Computed values

formula; space group; case; theory; remark; result
Mg3ZnO4; Imm2; -; DFT-HSE06; -; "computed widest gap near the Fermi level 4.220 eV; computed gap between filled and empty levels 4.220 eV"
triclinic nickel antimonide Ni5Sb2; P-1, #2; -; DFT-HSE06; -; density of states within about 0.4 eV of the Fermi level 0.442 states/eV per atom
tetragonal ordered NbNiGe0.5Si0.5; P4mm, #99; neutral antisite Si on the Ge sublattice (Si_Ge), 24-site supercell, all Δμ = 0 relative to the elemental phases; DFT-r2SCAN; -; formation energy -0.70 eV
monoclinic V2MgO2F6; C2, #5; -; DFT-PBEsol; -; "computed widest gap near the Fermi level 1.792 eV; computed gap between filled and empty levels 0.255 eV"
cubic intermetallic NbMo; Pm-3m, #221; (110) facet, film thickness 13.6 Å; DFT-PBEsol; -; density of states within about 0.2 eV of the Fermi level 0.800 states/eV per atom
β-quicksilver; -; neutral Hg vacancy (V_Hg), 32-site supercell, all Δμ = 0 relative to the elemental phases; vdW-DF2; doubtful: it includes the strain energy of another functional's geometry; formation energy -0.86 eV
WC-type ZrSe; P-6m2; (11-20) surface, 21.2 Å film; DFT-HSE06; doubtful: the gap is so narrow that the bands may be crossed or inverted; computed smallest direct gap 0.141 eV
cubic intermetallic MgNbCo2; Fm-3m, #225; (110) facet, film thickness 8.4 Å; SevenNet-0 (machine-learned potential); -; surface energy 1.42 J/m²